Task: estimate the PBEsol result for a (110)-oriented surface of B2 NiMn (No. 221) (8.1 Å film).
Answer: density of states within about 0.2 eV of the Fermi energy 0.677 states/eV per atom, spin polarization P close to the Fermi level -14.13 % and maximum local spin moment 3.562 μB

Q: What does r2SCAN+rVV10 give for chromium replacing molybdenum (site 3 of 3) in WMo3SeTe7 (No. 156) (1 in 12)?
A: The cell parameter a is 3.505 Å, the doped-site bond distance d_avg, averaged over the 6 nearest neighbours is 2.641 Å and the per-atom volume change ΔV/V0 is -0.275 %.

Q: What does WC give for a neutral nickel antisite on the phosphorus site in NiSi3P4 (No. 121) (32-atom cell, from the pure elements) (remark: doubtful: it includes the strain energy of another functional's geometry)?
A: The formation energy E_f is 1.46 eV.

Q: What does PET-MAD-S 1.6 (machine-learned potential) give for a 2D sheet of In4Ga4Se3STe4 (remark: doubtful: the cell and its end members may not have kept one structure)?
A: The E_mix (reference: InGaSeTe and InGaSTe sheets of the same type) is -0.193 meV/atom.

Q: What does HSE06 give for a (11-20)-oriented surface of InGa3As2Sb2 (No. 156) (10.7 Å film)?
A: The ionisation energy is 5.02 eV.

Task: estimate the HSEsol result for titanium replacing tantalum (site 2 of 2) in YLuTa2O8 (No. 3) (1 in 4).
Answer: calculated max. energy gap near EF 4.455 eV, calculated occupied-unoccupied gap 0.261 eV, total spin moment per cell 1 μB and maximum local spin moment 0.272 μB

Q: What does PBE+D3(BJ) give for rhombohedral Al4C3 (R-3m)?
A: The calculated lowest direct bandgap is 1.993 eV.

Q: What does PBE give for a (001)-oriented surface of MgHg2 (No. 12) (13.5 Å film) (remark: doubtful: it includes the strain energy of another functional's geometry)?
A: The surface energy σ is 0.95 J m⁻².